Computed values

Calculations on Ti-O bond breaking by F⁻(aq) in TiO2 modeled as a Ti(OH)3-OTi(OH)3 cluster (6 added explicit waters, c(etchant) = 1 mol/L, via initial addition of the new group to the metal) with LC-ωPBE-D3(BJ)/SMD//B3LYP-D4 (remark: this method missed its lab check; the metal has fewer neighbors than in many solids, so may react far more easily than its film; the metal may hold too few waters; ωB97M-V's barriers on metals are below measured ones; forms with a further bridge, which can be much lower, were left out) yield a Gibbs free energy barrier at 25 °C (largest rise from the reactants or any preceding minimum) of 38.3 kJ mol⁻¹ and a log10 of the Eyring rate constant per bond (s⁻¹) at 25 °C and 1 M etchant of 6.1.